compound & symmetry & system & theory & remark & result & observed \\
\hline
WSeTe & - & atomically thin sheet & hybrid DFT (HSE06) & - & calculated largest gap near E$_{F}$ 1.839 eV; calculated E$_{LUMO}$ − E$_{HOMO}$ 1.839 eV & - \\
tetragonal SiS2 & I-42d & - & PBEsol+D3(BJ) & doubtful: it includes the strain energy of another functional's geometry & E$_{form}$ -0.74 eV atom⁻¹ & SiS2 (Ibam): formation enthalpy -250.6 kJ/mol, or -0.8658 eV/atom (298 K) \\
TiNbGe$_{2}$ & Cmmm, #65 & (010) surface plane, thickness t = 9.4 Å & DFT (r2SCAN) & - & DOS near E$_{F}$ (about ±0.2 eV) 0.614 states/eV per atom & - \\
SrFe2O3 & Cmmm & - & MACE-MPA-0 (machine-learned potential) & - & volume 14.8 Å3/atom & - \\
4H-SnS$_{2}$ & P6$_{3}$mc, #186 & atomically thin sheet, 3 layers thick & PBE+D3 & - & electron affinity (EA) 5.32 eV & SnS2 (P-3m1): electron affinity 4.2 eV \\
SiGe$_{3}$C$_{2}$O$_{2}$S$_{2}$ & P1, #1 & - & DFT (PBE) & - & calculated band gap 1.78 eV & - \\
wurtzite CdSe & P6$_{3}$mc, #186 & (10$\bar{1}$0) surface plane, thickness t = 15.2 Å & DFT (r2SCAN) & - & IP 5.96 eV & CdSe (wurtzite, P63mc): ionisation energy 6.62 eV (photothreshold) \\
HfZrN & Pmn2$_{1}$, #31 & - & DFT (r2SCAN) & - & DOS near E$_{F}$ (about ±0.4 eV) 0.416 states/eV per atom & - \\
Au4Ag & C2/m & - & DFT (PBEsol) & - & volume 17.1 Å3/atom & - \\
cubic BSb & - & - & PET-OMAD-S (machine-learned potential) & - & volume 17.8 Å3/atom & - \\
BiSbTe$_{3}$ & R$\bar{3}$m, #166 & atomically thin sheet, 2 layers thick & PBE+D3(BJ) & - & calculated E$_{g}$ (direct) 0.446 eV & - \\
AgAl$_{3}$ & P4/mmm, #123 & with -1% equibiaxial strain applied parallel to (001) & TPSS & - & DOS near E$_{F}$ (about ±0.4 eV) 0.317 states/eV per atom & - \\
PtSe2O5 & C2/c & - & rVV10 & - & E$_{form}$ -0.69 eV atom⁻¹ & - \\
TiNbC$_{2}$ & R$\bar{3}$m, #166 & - & DFT (r2SCAN) & - & DOS near E$_{F}$ (about ±0.4 eV) 0.305 states/eV per atom & - \\
wurtzite HgTe & P6$_{3}$mc, #186 & (11$\bar{2}$0) surface plane, thickness t = 4.6 Å & SevenNet-0 (machine-learned potential) & - & specific surface energy 0.03 J m⁻² & - \\
HfTiO$_{4}$ & P2$_{1}$, #4 & (100) surface plane, thickness t = 14.6 Å & MACE-MPA-0 (machine-learned potential) & - & specific surface energy 1.13 J m⁻² & - \\
Cr2Si2TeS5 & - & sheet & DFT (PBE) & not the ground state; doubtful: the cell and its end members may not have kept one structure & enthalpy of mixing from the two-dimensional end members CrSiTe$_{3}$ and CrSiS$_{3}$ of the same structure type 15.08 meV per atom & - \\
wurtzite GaP & - & (11$\bar{2}$0) surface plane, thickness t = 7.6 Å & SevenNet-l3i5+D3(BJ) (machine-learned potential) & - & specific surface energy 0.91 J m⁻² & GaP (F-43m): surface energy 2 J/m² (single crystal, (111) face, indentation bend fracture) \\
orthorhombic RuTe$_{2}$ & - & (100) surface plane, thickness t = 5.3 Å & DFT (PBE) & - & specific surface energy 1.34 J m⁻² & - \\
AlGaP$_{2}$ & P$\bar{4}$m2, #115 & - & GFN1-xTB (tight binding) & - & volume 21.9 Å3/atom & - \\
WMoO$_{4}$ & Cmmm, #65 & (100) surface plane, thickness t = 7.0 Å & PW91 & - & electron work function 5.55 eV & - \\
Mg14ZnGa & Amm2 & Ag substituting for Mg (site 7 of 7), 1 in 28 & DFT (PBE) & - & DOS near E$_{F}$ (about ±0.4 eV) 0.389 states/eV per atom & - \\
Cd$_{4}$Hg$_{2}$S$_{3}$Se$_{3}$ & P1, #1 & neutral vacancy on the Cd sublattice (site 4 of 4), 24-atom supercell, referenced to the pure elements & DFT (LDA) & - & formation energy E$_{f}$ 3.23 eV & - \\
HfTa$_{2}$C$_{3}$ & I4/mmm, #139 & (001) surface plane, thickness t = 20.2 Å & DFT (PBEsol) & - & DOS near E$_{F}$ (about ±0.2 eV) 0.328 states/eV per atom & - \\
TiZrCN & P4/mmm, #123 & (110) surface plane, thickness t = 11.2 Å & WC & doubtful: it includes the strain energy of another functional's geometry & specific surface energy 1.41 J m⁻² & - \\
Pb$_{4}$TeS$_{3}$ & Pm$\bar{3}$m, #221 & - & DFT (PBEsol) & doubtful: the cell and its end members may not have kept one structure & PbS–PbTe mixing energy (Fm$\bar{3}$m endmembers as reference) 76.90 meV per atom & - \\
Hf$_{3}$TiN$_{2}$ & Cc, #9 & - & DFT (r2SCAN) & - & DOS near E$_{F}$ (about ±0.4 eV) 0.416 states/eV per atom & - \\
rock-salt ZrC & Fm$\bar{3}$m, #225 & (001) surface plane, thickness t = 11.8 Å & DFT (r2SCAN) & - & electron work function 4.09 eV & ZrC (Fm-3m): work function 3.8 eV \\
Al$_{4}$Se$_{3}$S & P3m1, #156 & neutral vacancy on the Se sublattice (site 3 of 3), 32-atom supercell, referenced to the pure elements & PBE+D3(BJ) & - & formation energy E$_{f}$ 3.24 eV & - \\
SnSi$_{5}$C$_{4}$Ge$_{2}$ & P1, #1 & neutral vacancy on the C sublattice (site 2 of 4), supercell of 24 atoms & DFT (PBEsol) & - & DOS near E$_{F}$ (about ±0.4 eV) 0.194 states/eV per atom & - \\
Ta$_{2}$Ga$_{3}$ & P4/m, #83 & - & PET-MAD-S 1.6 (machine-learned potential) & without LO-TO splitting & highest phonon wavenumber at q = 0 (without LO–TO splitting) 238 cm^-1 & - \\
GeSi$_{4}$ & R3m, #160 & neutral vacancy on the Ge sublattice (site 2 of 2), supercell of 30 atoms & DFT (PBEsol) & - & average outward displacement of the defect's nearest neighbors -0.390 Å; maximum displacement of a host atom from its unrelaxed position 0.662 Å & - \\